Simulation summary

crystal, symmetry, case, functional, remark, result
gaseous VS2, -, name: vanadium disulfide, ωB97M-V//ωB97X-D3(BJ), not checked against measurements, vertical electron affinity 2.44 eV; adiabatic electron affinity 2.77 eV
WS2 monolayer on a polar CuInP2Se6 monolayer, -, "2×2 WS2 on the Cu side of a 1×1 polar layer strained to match, P toward WS2", HSE06 on r²SCAN+rVV10 geometries, not checked against measurements, calculated band gap 2.18 eV
beta-silicon nitride, -, "substitutional oxygen impurity at the nitrogen site, charge -2, spin 1/2, on the N site with 3 Si at a mean 1.74 Å, about C1 symmetry, nucleus: Si with 1 O at 1.68 Å and 3 N at 1.79 to 1.83 Å, 2.92 Å from the atom with the most spin", PBEsol on HSE06 geometries, this charge is never the stable one, net spin on the atom (in its Voronoi cell) 0.161 electrons
aqueous-phase Si–H bond breaking induced by OH⁻ in the Si(GeH3)(SiH3)(OH)–H cluster representing SiGe, -, "3 added explicit waters, c(etchant) = 1 mol/L, along the associative path", B3LYP-D4/C-PCM, this method missed its lab check, Gibbs energy rise at 25 °C (between the two points that set ωB97M-V's barrier) 67.3 kJ/mol
α-cristobalite SiO2(101) with 4.9 single silanols per nm², -, "reaction O-TaCl4* + AlMe3 → O-TaMeCl3* + AlMe2Cl (ligand swap with a co-reactant; following O-H* + TaCl5 → O-TaCl4* + HCl; the grafted Ta is bonded to one O and one OH of the surface), 1.63 nm² cell", r²SCAN+rVV10, not checked against measurements, "adsorption energy before reaction (negative if bound) -1.02 eV; reaction energy (from the separated reactants to the separated products) -0.13 eV; reaction energy (from the separated reactants to the separated products, at the best site found) -0.33 eV; reaction energy (from the separated reactants to the adsorbed products, before desorption) -1.53 eV; desorption energy of the gaseous product 1.41 eV"
aluminum, #225, "defect pair of silicon and off-center fluorine, each replacing one aluminum atom,, 108-site supercell, pair separation 3.23 Å, lattice-site separation 2.82 Å, 1 common host neighbor, F coordinated by 3 Al", r²SCAN, -, shortest F-Al distance 1.93 Å; displacement of F off the lattice site 1.52 Å
La/Al co-doped SrTiO3 perovskite (1 La replacing Sr and 1 Al replacing Ti per 4 f.u.), -, "lowest-energy configuration found, (110) film under +2% biaxial strain, space group P1, pseudocubic axes with a ≤ b", PBEsol, "the same calculation in r2SCAN+rVV10 missed its lab check; functionals disagree on how polar it is; for one orientation of the dopants; the cell is polar, so this may be a frozen ferroelectric's response; r2SCAN+rVV10 missed a lab check of how strain shifts anatase's soft mode; omits the quantum motion that keeps real SrTiO3 non-polar", soft-mode frequency along a 81 cm-1; soft-mode frequency along b 108 cm-1; soft-mode frequency along c 103 cm-1; soft-mode share of the ionic permittivity along a 0.32; soft-mode share of the ionic permittivity along b 0.14; soft-mode share of the ionic permittivity along c 0.25
indium gallium zinc oxide, #160, "substitutional boron impurity at the zinc site, each chemical potential set to the energy per atom of the pure element", HSE06, not checked against measurements, formation energy with Fermi level in mid gap -1.79 eV; most stable charge with Fermi level in mid gap 1 e; formation energy with Fermi level at valence band top (charge +1) -3.31 eV
clean copper (111) surface, -, "reaction Ru(tmm)(CO)3 → Ru(tmm)(CO)2* + CO* (Ru(tmm)(CO)3 = tricarbonyl(trimethylenemethane)ruthenium) at a full inhibitor layer of 1,3-dimethylimidazol-2-ylidene (bound by IMe → C5H7N2* + ½ H2; 3.4 per nm²), less one molecule per cell,, 1.48 nm² slab cell, gas phase at 10 Pa", transition-state theory on rev-vdW-DF2//r²SCAN+rVV10, "not checked against measurements; the inhibitors move aside, over an unknown barrier; with estimated vibrations", "Arrhenius activation energy of the reaction from the adsorbed state (250 °C) 1.22 eV; log10 of the rate constant of the reaction from the adsorbed state in s⁻¹ (250 °C) 1.3; log10 of the reverse rate constant in s⁻¹ (250 °C) 7.1; log10 of the forward rate per site in s⁻¹, ignoring the reverse reaction (250 °C) -9.2"
zinc-blende AlAs, F-43m, "V on Al's site, neutral, 2 unpaired electrons, 1e20 defects/cm³", PBEsol (partly with r²SCAN force constants) + T-matrix and Boltzmann transport, the same calculation in r2SCAN missed its lab check; leaves out scattering by the defect's spin or reorientation, lattice thermal conductivity at 300 K (with only the defect's mass change) 61.8 W/(m K); lattice thermal conductivity at 300 K (with only the defect's force-constant change) 48.6 W/(m K)
bare Pnma-NiSi(010) (shortest cell edge along b), -, "C atom (bonded to H and 2 C, and to Si of the surface) of intact adsorbed thiophene, θ = 0.89 nm⁻²", r²SCAN on r²SCAN+rVV10 geometries, "the thin slab distorts; the surface is metastable, as it has a lower form", "Bader charge of C (ground state) -0.51 e; Bader charge of C (with the core hole, counting its charge) -1.24 e; adsorbate's gain of Bader electrons with the core hole (which overstates the charge transfer) 0.65"
the gas-phase dissociative electron attachment e⁻ + HfF2(OH) → HfF(OH) + F⁻, -, -, B2GP-PLYP-D3(BJ)//ωB97X-D3(BJ), not checked against measurements, thermochemical threshold energy at 0 K 3.30 eV
gas-phase ion-pair formation e⁻ + BH2(vinyl) → BH2⁺ + C2H3⁻ + e⁻, -, -, ωB97M-V//ωB97X-D3(BJ), not checked against measurements, thermochemical threshold energy at 0 K 12.52 eV
rutile germanium dioxide, #136, "substitutional nitrogen impurity at the oxygen site, neutral spin-1/2 defects at 1×10²⁰ cm⁻³, direction-averaged", PBEsol (partly with r²SCAN force constants) + T-matrix and Boltzmann transport, the same calculation in r2SCAN missed its lab check; leaves out scattering by the defect's spin or reorientation, lattice thermal conductivity at 300 K (with only the defect's mass change) 44.9 W/(m K); lattice thermal conductivity at 300 K (with only the defect's force-constant change) 43.4 W/(m K)
"free-standing (101)-oriented anatase TiO2 film (I41/amd, 4 cation layers thick)", -, 1 adsorbed NH3 per face in a 2×1 cell (39 Å²), one-shot HSE06 on r²SCAN+rVV10 orbitals and geometries, not checked against measurements; these methods wrongly put other TiO2 phases below rutile, energy relative to the bulk rutile (P42/mnm) phase and free NH3 at 0 K -30.4 meV per cation; energy of the crystal that it was cut from relative to the bulk rutile (P42/mnm) phase -90.5 meV per cation
a Si dangling bond (backed by two C and one N) near the interface of nitrided SiO2 on 4H-SiC(11-20), -, "0.6 Å into the 4H-SiC from interface 1, total charge 0, reaction: Si• + NH3 → Si-NH2 + H", LC-ωPBE, one path at one site in one model; the bonds that change differ from those named; not checked against measurements, energy of the initial state relative to the neutral dangling bond alone and NH3 in the gas -0.34 eV; energy of the transition state relative to the neutral dangling bond alone and NH3 in the gas 1.04 eV; energy of the final state relative to the neutral dangling bond alone and NH3 in the gas 0.50 eV
gaseous PdMe, -, name: methylpalladium, binary-encounter-Bethe (BEB) theory on Hartree-Fock orbitals with an ωB97M-V threshold, not checked against measurements; Hartree-Fock's electronic state may differ from DFT's, total electron-impact ionization cross section at 50 eV 8.68 Å²; total electron-impact ionization cross section at 70 eV 9.12 Å²; total electron-impact ionization cross section at 100 eV 8.95 Å²; total electron-impact ionization cross section at 200 eV 7.31 Å²; total electron-impact ionization cross section at 500 eV 4.44 Å²; total electron-impact ionization cross section at 1000 eV 2.73 Å²
"reaction of HO2⁻ with SiH2-Si in aqueous solution (Si-Si bond oxidation, (100)-like edge of a Si10 cage cluster capped with H)", -, "microsolvated by 3 additional H2O, c(etchant) = 1 mol/L, oxidation in multiple steps", r²SCAN-D4/SMD//B3LYP-D4, this method missed its lab check, "Gibbs energy barrier at 25 °C (largest rise from the reactants or any minimum reached first) 31.9 kJ/mol; log10 of the Eyring rate per bond in s⁻¹ (25 °C, 1 mol/L of etchant) 7.2"
reaction Ru(cyclo[C(CH2CH3)CCHCHCH])(EtCp)* → Ru(EtCp)* + cyclo[C(CH2CH3)CCHCHCH]* on Ru(10-15), -, -, rev-vdW-DF2, this method puts whole depositions too far uphill, reaction energy (each species adsorbed separately) -0.32 eV
gaseous SnEt2, -, name: diethyltin, ωB97M-V without VV10//ωB97X-D3(BJ), -, dipole moment 0.50 D
amorphous In-Ga-Zn oxide (In:Ga:Zn = 5:1:3), -, "O atom (bonded to 1 In and 3 Zn; 3.45 Å from the defect) at an O vacancy holding two H (charge +2; as one H on metal and a hydroxyl; the missing O was bonded to 3 In and 1 Zn; nearest metals In at 2.0 Å, In at 2.5 Å, In at 2.6 Å, Zn at 2.6 Å and In at 3.6 Å)", LAK on r²SCAN geometries, such values missed their lab check; a learned potential made the glass, quadrupole coupling C_Q of ¹⁷O 2.97 MHz
(110)-oriented NiAl with a clean surface, -, "etch step SF6(g) → 2 F (each on 1 Al) + SF4 (on 1 Ni), where the SF4 is held only through its F, with no bond from its S to the surface (SF6 breaking its S-F bond), surface area of 0.92 nm² per cell", r²SCAN+rVV10, a structure isn't fully relaxed, Bader charge of the reacting Ni atom at the transition state -1.82 e; Bader charge of the reacting S atom at the transition state 3.63 e; Bader charge of the reacting F atom at the transition state -0.71 e
H interstitial in amorphous In-Ga-Zn-O (In:Ga:Zn = 1:2:1), -, "EF at CBM, ½H2 as reference state, 171-atom structure no. 6", HSE06 (relaxed in HSE06), a learned potential made the glass; not checked against measurements; includes a lasting rearrangement of the glass, "formation energy at the most stable site (charge -1, as a hydroxyl beside two trapped electrons) 0.03 eV"
an isolated pair of neutral Rb and Tc atoms, -, "lowest electronic state found, classical scattering by the repulsive part of the potential, Rb striking Tc at rest, by laboratory energy", scalar-relativistic r²SCAN, not checked against measurements, nuclear stopping cross section (at 187 eV) 444 eV Å²; nuclear stopping cross section (at 562 eV) 851 eV Å²; nuclear stopping cross section (at 1873 eV) 1550 eV Å²; nuclear stopping cross section (at 5619 eV) 2410 eV Å²
Cu impurity in a Σ3 [1-10](112) symmetric tilt boundary of FCC Ir, -, solute coverage 1.38 atoms/nm², RPBE, the same calculation in r2SCAN missed its lab check, segregation energy from its most stable site in bulk Ir (negative if bound) (most stable site) -0.19 eV
4H-silicon carbide, #186, "substitutional zirconium impurity at the carbon site, site 2a, first coordination shell 4 × Si, average site–Si distance 1.89 Å", DD-RSH-CAM, -, highest stable charge 4 e; lowest stable charge -1 e
interstitial Al in a-SiCN:H with 21 at.% H, -, averaged over the lowest-energy site in each cell, HSE06 on r²SCAN geometries, not checked against measurements; the glass is a bond-switching model; the guest binds to a flaw of the glass in some cells; an electronic state is unsure, transition level above valence band (+1/0) 1.60 eV
Cl substituting for Mo at the coincidence interface of tetragonal MoSi2(110) with Ta-terminated WC-type TaN(0001), -, "one solute atom per 0.71 nm², matched at 4:9 surface cells, rotated by 0.1°, TaN strained by 2.8% and 2.5%", RPBE, "the same calculation in r2SCAN missed its lab check; an idealized interface, with no sites tried inside the TaN; the conductor would break within itself first", Rice-Wang change in the work of separation per solute atom (negative if embrittling) (solute on the TaN fracture surface) -5.26 eV
amorphous In-Ga-Zn oxide (In:Ga:Zn = 5:1:6), -, "Zn atom (bonded to 4 O; 2.36 Å from the defect) at interstitial H (charge -1; as a hydroxyl; nearest metals Zn at 2.4 Å, Zn at 2.5 Å, In at 2.6 Å, In at 2.6 Å and In at 3.1 Å)", r²SCAN, "such values missed their lab check; a learned potential made the glass; it may ionize in a larger cell; metals trap two of the electrons, and in HSE06 such forms are almost never as stable as charge +1; includes a lasting rearrangement of the glass", quadrupole coupling C_Q of ⁶⁷Zn -27.6 MHz; field-gradient asymmetry η 0.50
adsorbed silver cluster of 4 atoms on single-layer WSe2, -, "minimum-energy configuration found, non-reacted with the surface", PBEsol, the same calculation in r2SCAN+rVV10 missed its lab check, binding energy per atom against isolated adatoms (positive if bound) 0.95 eV; energy to detach one atom as an isolated adatom 1.46 eV; energy per atom relative to the bulk metal 1.45 eV; binding energy per atom against free atoms (positive if bound) 1.64 eV; energy to split into adsorbed clusters of 2 and 2 atoms 1.36 eV
gallium phosphide, #216, "substitutional Be on the Ga site at a perfect screw dislocation, Burgers vector 1/2⟨110⟩, line along ⟨110⟩, core structure: glide set, reconstructed with a double period, one defect per 15.4 Å of line", HSE06 on r²SCAN geometries, not checked against measurements, "most stable charge state (at the core, Fermi level at mid-gap) -1 e; most stable charge state (in the bulk, Fermi level at mid-gap) -1 e; transition level above the bulk valence band (+1/-1, at the core) 0.92 eV"
tetragonal (P42/nmc) Hf0.5Zr0.5O2, -, "clamped to the polar phase's (111) plane at -2% biaxial strain, in its own lowest orientation, one quasi-random Hf16Zr16O64 cell", r²SCAN+rVV10, "the tetragonal cell is distorted, and is tetragonal only on average", density 8.091 g/cm³; effective polar phonon frequency 298 cm-1